Calculated properties

Within r2SCAN+rVV10, rhombohedral CaRuPb₂O₆ (calcium ruthenium lead oxide) in R3, No. 146 (R3 configuration, 43% heteroatomic pairs) (remark: doubtful: it includes the strain energy of another functional's geometry) is found to have a total energy with respect to the R3̄ configuration with 57% unlike-atom pairs of 34.23 meV/atom.